Sr2NF (R-3m, rhombohedral) / DFT (LDA) (remark: doubtful) / orientationally averaged effective hole mass (harmonic average): 2.403 mₑ
AuRb2I (R-3m, rhombohedral) / BLYP (remark: doubtful) / orientationally averaged effective hole mass (harmonic average): 4.670 mₑ
BaCa3Te4 (Pm-3m) / mTASK / orientationally averaged effective hole mass (harmonic average): 0.424 mₑ
CaHOAt (C2/m) / DFT-PBEsol / orientationally averaged effective hole mass (harmonic average): 0.662 mₑ / shear modulus (VRH average): 9.64 GPa / isotropic Young's modulus in the Voigt–Reuss–Hill (VRH) scheme: 25.89 GPa / Poisson's ratio (Hill): 0.343 / isotropic aggregate V_P: 2.798 km/s / v_t (polycrystal): 1.367 km/s
Na4Cs4Po3Te (I4mm, tetragonal) / DFT-r2SCAN / orientationally averaged effective hole mass (harmonic average): 0.882 mₑ / frequency of the highest optical mode at Γ in the computed cell: 171.5 cm⁻¹ / mixing enthalpy with respect to P4/nmm CsNaPo and P4/nmm CsNaTe: 1.069 meV/atom
V2ScYO8 (I-4, tetragonal) / DFT-r2SCAN / orientationally averaged effective hole mass (harmonic average): 1.984 mₑ / frequency of the highest optical mode at Γ in the computed cell: 841.5 cm⁻¹ / mixing enthalpy with respect to I41/a ScVO4 and I41/a YVO4: 13.05 meV/atom
Sn3ZrS6Se2 (R-3m, rhombohedral) / DFT-r2SCAN (remark: doubtful) / orientationally averaged effective hole mass (harmonic average): 1.247 mₑ
CaCs2I4 (I4/mmm, tetragonal) / PBEsol+SOC (remark: doubtful) / orientationally averaged effective hole mass (harmonic average): 2.299 mₑ
Cd4ZnSe5 (I-4, tetragonal) / DFT (LDA) / orientationally averaged effective hole mass (harmonic average): 0.102 mₑ
Mg3PbTeSSe2 (Cm, monoclinic) / DFT-r2SCAN (remark: doubtful) / orientationally averaged effective hole mass (harmonic average): 0.916 mₑ
HfTiZrS6 (Cm, monoclinic) / r2SCAN+D3(BJ) / orientationally averaged effective hole mass (harmonic average): 0.713 mₑ
Sn3S5Te (P31m, trigonal) / r2SCAN+rVV10 (remark: doubtful) / orientationally averaged effective hole mass (harmonic average): 0.986 mₑ
TeSnO4 (P2_13, cubic) / DFT-PBEsol (remark: doubtful) / orientationally averaged effective hole mass (harmonic average): 2.854 mₑ
MgBa2Cl6 (P-62m, hexagonal) / TASK / orientationally averaged effective hole mass (harmonic average): 1.506 mₑ
InGaAl2Sb4 (P-4m2) / DFT (LDA) / orientationally averaged effective hole mass (harmonic average): 0.068 mₑ
ZnMg3Se4 (P-43m, cubic) / GLLB-SC / orientationally averaged effective hole mass (harmonic average): 0.530 mₑ